1. orthorhombic BaMg<sub>2</sub>MnSe<sub>4</sub> (space group Cmcm), neutral V<sub>Se</sub> (next to 3 Mg and 1 Mn), 32-atom cell: HSE calculated widest gap near the Fermi level 1.760 eV, calculated gap between filled and empty levels 1.760 eV, net spin moment of the cell 0.000 μB, largest spin moment on one atom 4.601 μB
2. rhombohedral Ga<sub>5</sub>N<sub>2</sub>P<sub>2</sub>Sb (space group R3m), (11-20) surface, 5.5 Å film: GGA-PBEsol electron affinity 4.5 eV
3. Cu2SiTe3 (space group Cc), (010) surface, 18.7 Å film: MACE-MPA-0 (machine-learned potential) surface energy 0.3 J/m²
4. tetragonal Sc<sub>2</sub>TiRh<sub>5</sub>B<sub>2</sub> (space group P4/mbm), Ta<sub>Sc</sub>, 1 in 8: r²SCAN density of states within about 0.4 eV of the Fermi level 0.367 states/eV per atom